| Compound | System | Functional | Remark | 0 K thermochemical threshold energy [eV] |
|---|---|---|---|---|
| the gas-phase ion-pair formation e⁻ + CrO2HEt → CrO2H⁻ + C2H5⁺ + e⁻ | - | CCSD(T)//ωB97X-D3(BJ) | not checked against measurements; some of this molecule's thresholds have a large triples correction | 7.95 |
| the gas-phase dissociative ionization e⁻ + ZnEt(vinyl) → Zn(vinyl) + C2H5⁺ + 2 e⁻ | - | B2GP-PLYP-D3(BJ)//ωB97X-D3(BJ) | not checked against measurements | 10.93 |
| the gas-phase dissociative ionization e⁻ + IrCp(CNMe) → IrCp + CNMe⁺ + 2 e⁻ | CNMe: methyl isocyanide | PBE0-D3(BJ)//ωB97X-D3(BJ) | not checked against measurements; a ground state's spin is unsure | 14.28 |
| e + Se(SiH3)Cl → Cl + Se(SiH3)+ + 2e (dissociative ionization, gas phase) | - | B2GP-PLYP-D3(BJ)//ωB97X-D3(BJ) | not checked against measurements | 11.51 |
| dipolar dissociation (DD) channel e⁻ + VOBr2 → O⁻ + [VBr2]⁺ + e⁻ (gas phase) | - | r2SCAN-D4//ωB97X-D3(BJ) | not checked against measurements | 13.31 |
| gas-phase dissociative electron attachment e⁻ + BH(NMe2)2 → BH(NMe2)⁻ + NMe2 | - | r2SCAN-D4//ωB97X-D3(BJ) | not checked against measurements | 4.68 |
| gas-phase dissociative electron attachment e⁻ + Al(NMe2)2 → Al(NMe2) + NMe2⁻ | - | ωB97M-V//ωB97X-D3(BJ) | not checked against measurements | 1.33 |
| gas-phase ion-pair formation e⁻ + V(OMe)4 → V(OMe)3⁺ + OCH3⁻ + e⁻ | - | ωB97M-V//ωB97X-D3(BJ) | not checked against measurements | 8.64 |
| e + AlClBr2 → Br + AlClBr+ + 2e (dissociative ionization, gas phase) | - | B2GP-PLYP-D3(BJ)//ωB97X-D3(BJ) | not checked against measurements | 11.83 |
| electron-induced ion-pair dissociation of gaseous CF3NO into NO⁺ and CF3⁻ | parent molecule: trifluoronitrosomethane | B2GP-PLYP-D3(BJ)//ωB97X-D3(BJ) | not checked against measurements | 9.19 |
| gas-phase dissociative ionization e⁻ + Hf(OMe)4(AsH3) → Hf(OMe)3(AsH3)⁺ + OCH3 + 2 e⁻ | - | PBE0-D3(BJ)//ωB97X-D3(BJ) | not checked against measurements | 9.38 |
| F atom elimination from SiHFClBr upon gas-phase electron capture to leave the SiHClBr⁻ anion | - | CCSD(T)//ωB97X-D3(BJ) | not checked against measurements | 4.15 |